According to DFT-PBEsol, CaMgMo2N6 (space group P1) (+1% biaxial strain in the (010) plane) (remark: doubtful: it relaxed to a cell whose proportions differ from the given one's by over 8%) has a mh* (harmonic average over directions) of 0.969 m0, a strain energy Es of 1.277 meV/atom and a half-trace of the in-plane stress tensor (compression negative) of 1.644 GPa. At the WC level, LaSH (space group P-6m2) (at 9 GPa) shows a mh* (harmonic average over directions) of 0.398 m0. At the mBJ level, Ba2CdSe2F2 (space group P-4m2) shows a mh* (harmonic average over directions) of 1.232 m0 and a median ħω of optical transitions of 6.704 eV. At the r2SCAN+D4 level, C20H10N2 (space group P-1) (at 4.5 GPa) (remark: doubtful) shows a mh* (harmonic average over directions) of 2.129 m0. At the DFT-r2SCAN level, Li2Ba2AsBi (space group Amm2) shows a mh* (harmonic average over directions) of 0.269 m0 and a relative energy vs. P-6m2 ordering of -0.680 meV/atom. At the TASK level, C10H8I2N2Ni (space group C2/c) (remark: doubtful) shows a mh* (harmonic average over directions) of 5.766 m0. At the MVS level, GaBN2 (space group P3m1) (+2% biaxial strain in the (0001) plane) shows a mh* (harmonic average over directions) of 0.716 m0. At the DFT-r2SCAN level, Pb3Ge5Se2Te6 (space group Cm) (-1% uniaxial strain along [100]) (remark: doubtful) shows a mh* (harmonic average over directions) of 0.288 m0. According to DFT-PBEsol, TlTaF6 (space group R-3) (remark: doubtful) has a mh* (harmonic average over directions) of 1.171 m0. According to DFT-PBEsol, Cd2GeSiP4 (space group I-4) has a mh* (harmonic average over directions) of 0.234 m0. According to mBJ, In7AlN8 (space group Cm) (at 8 GPa) has a mh* (harmonic average over directions) of 0.445 m0. According to rVV10, C2H4N4 (space group P21/c) (at 0.5 GPa) has a mh* (harmonic average over directions) of 5.337 m0. At the optB88-vdW level, NiPbH6 (space group R-3m) (remark: doubtful) shows a mh* (harmonic average over directions) of 0.392 m0. At the DFT (LDA) level, Sc2H2FBr3 (space group P3m1) shows a mh* (harmonic average over directions) of 1.377 m0. At the DFT-PBEsol level, Ba3SrZn3H14 (space group P31m) shows a mh* (harmonic average over directions) of 0.552 m0. According to DFT (LDA), Sc2GaF9 (space group P-3m1) (remark: doubtful) has a mh* (harmonic average over directions) of 3.013 m0. At the PBEsol+U level, Cu2MnZrS4 (space group Fmm2) (remark: doubtful) shows a mh* (harmonic average over directions) of 1.291 m0. At the DFT-r2SCAN level, SrCu2O2 (space group I41/amd) (-1% biaxial strain in the (001) plane) shows a mh* (harmonic average over directions) of 0.760 m0, a strain energy Es of 1.159 meV/atom and a half-trace of the in-plane stress tensor (compression negative) of -1.051 GPa. According to DFT (LDA), Hf4ZrS10 (space group C2/m) has a mh* (harmonic average over directions) of 0.740 m0. At the r2SCAN+D3(BJ) level, GaAl3P2Sb2 (space group Amm2) (-3% uniaxial strain along [001]) shows a mh* (harmonic average over directions) of 0.246 m0, a strain energy Es of 5.106 meV/atom and a longitudinal stress in uniaxial tension (+) or compression (−) of -2.171 GPa. At the PBEsol+D3(BJ) level, HAlSeO5 (space group C2/c) (remark: doubtful) shows a mh* (harmonic average over directions) of 2.598 m0. According to r2SCAN+D3(BJ), I2Br (space group C2) (-0.5% uniaxial strain along [100]) (remark: doubtful) has a mh* (harmonic average over directions) of 0.963 m0. According to HLE16, HgMg2Zn2STe4 (space group P1) has a mh* (harmonic average over directions) of 0.524 m0. According to DFT-PBEsol, Cu2SiSe3 (space group Cc) (+2.25% biaxial strain in the (010) plane) (remark: doubtful: the gap is so narrow that the bands may be inverted) has a mh* (harmonic average over directions) of 0.386 m0. According to DFT-r2SCAN, Pb3O4 (space group Pbam) (+1% uniaxial strain along [100], other dimensions held) has a mh* (harmonic average over directions) of 0.586 m0, a strain energy Es of 0.268 meV/atom and a longitudinal stress in uniaxial tension (+) or compression (−) of 0.487 GPa. At the DFT (LDA) level, CsIBr6 (space group C2/m) (remark: doubtful) shows a mh* (harmonic average over directions) of 0.668 m0. According to DFT-PBEsol, delafossite AgScO2 (space group R-3m) has a mh* (harmonic average over directions) of 0.627 m0, a polycrystalline shear modulus in the Voigt-Reuss-Hill approximation of 39.49 GPa, an isotropic Young's modulus in the Voigt–Reuss–Hill (VRH) scheme of 108.1 GPa, an elastic tensor component C11 of 210.1 GPa and an elastic tensor component C12 of 69.35 GPa. According to MN15-L, RbAgF6 (space group R-3) has a mh* (harmonic average over directions) of 4.838 m0. At the DFT (LDA) level, SrTiO3 (space group P4mm) (remark: doubtful) shows a mh* (harmonic average over directions) of 1.107 m0. According to MS0, SiGeC2 (space group P3m1) (at 2 GPa) has a mh* (harmonic average over directions) of 0.553 m0. At the DFT-r2SCAN level, AgBC4PN3 (space group R3m) (remark: doubtful) shows a mh* (harmonic average over directions) of 2.191 m0. According to DFT-r2SCAN, RbCsSc2S4 (space group P-6m2) has a mh* (harmonic average over directions) of 0.637 m0.